Computed values

At the HSE06@PBE level, HfSiC2 (R3m) shows a calculated VBM–CBM gap of 2.05 eV.

According to PBE0@PBE, ordered Sn0.25Si0.5Ge0.25O2 (P-1) has a calculated VBM–CBM gap of 5.26 eV.

At the LAK level, the (001) surface plane of Li4NH (I41/a) (4.9 Å thick) shows a calculated VBM–CBM gap of 1.09 eV.

At the RPBE+D3 level, the (010) surface plane of In6As5Sb (Cm) (19.6 Å thick) shows a calculated VBM–CBM gap of 0.38 eV.